Computed values

[r2SCAN] (11-20)-oriented hexagonal CdSnS2 surface [No. 186], film thickness 6.0 Å: ionization potential = 5.32 eV
[HSE06] triclinic WMo3Se3Te5 [No. 1], S on the Te site (S(Te)) (site 2 of 5), on 1 of 10 sublattice sites: computed widest gap near the Fermi level = 1.045 eV, computed gap between filled and empty levels = 1.045 eV